* amorphous Al0.7Sn0.3O1.65 on GaN: r²SCAN (remark: a learned potential made the glass) mass density of the insulator 4.14 g/cm^3, optical permittivity of the dielectric 3.10
* LiCu3 (No. 139): r²SCAN B0 108 GPa